DFT results

* VO2·H2O (No. 15): r²SCAN+U magnetic moment 0.00 μB/atom
* Fe-Ir-Be compound Fe2IrBe (No. 216): r²SCAN magnetic moment 1.48 μB/atom
* BaSn2AsN (P21/c): r²SCAN magnetic moment 0.00 μB/atom
* RbN (rubidium nitride) (No. 47): r²SCAN magnetic moment 0.00 μB/atom
* FeO (iron(II) oxide) (No. 71): r²SCAN+U (remark: the magnetic order is undecided) magnetic moment 0.00 μB/atom
* Ti-W-Fe compound Ti2W7Fe (No. 123): r²SCAN (remark: the magnetic order is undecided) magnetic moment 0.04 μB/atom
* NiSe4 (nickel selenide) (No. 10): r²SCAN+rVV10 (remark: the magnetic order is undecided) magnetic moment 0.00 μB/atom
* Hf2Mn3Si (hafnium manganese silicide) (No. 194): r²SCAN (remark: the magnetic order is undecided) magnetic moment 0.24 μB/atom
* La3LuO6 (P21/c): r²SCAN magnetic moment 0.00 μB/atom
* NiSe2 (nickel diselenide) (No. 166): r²SCAN+rVV10 (remark: the magnetic order is undecided) magnetic moment 0.05 μB/atom
* ZrK2RbTeBrF4 (No. 107): r²SCAN magnetic moment 0.00 μB/atom
* W2B (ditungsten boride) (No. 140): r²SCAN magnetic moment 0.00 μB/atom
* FeGa2S5 (iron gallium sulfide) (No. 31): HSE06+D3 magnetic moment 0.50 μB/atom
* TiMo6S8 (R-3): PBEsol (remark: the magnetic order is undecided) magnetic moment 0.03 μB/atom
* Mn-Ga-Al compound MnGa2Al (No. 2): r²SCAN magnetic moment 0.00 μB/atom
* Mg-Hf-Zn compound MgHfZn2 (No. 160): r²SCAN (remark: the magnetic order is undecided) magnetic moment 0.15 μB/atom
* AlMo3N5 (aluminum molybdenum nitride) (No. 2): r²SCAN magnetic moment 0.01 μB/atom
* Ti2Au5As2 (titanium gold arsenide) (No. 2): r²SCAN+rVV10 magnetic moment 0.00 μB/atom
* HfNiH3 (Cmcm): r²SCAN magnetic moment 0.00 μB/atom
* Tc3Li6N6HF2 (No. 193): HSE06 magnetic moment 0.00 μB/atom
* Ti3Mn2FeN (F-43m): r²SCAN (remark: the magnetic order is undecided) magnetic moment 0.00 μB/atom
* TiFeLa2SiN3 (No. 11): r²SCAN magnetic moment 0.00 μB/atom
* Na4RuO5 (sodium ruthenium oxide) (No. 5): r²SCAN magnetic moment 0.00 μB/atom
* AgBiRuO4 (Pmna): r²SCAN+rVV10 magnetic moment 0.00 μB/atom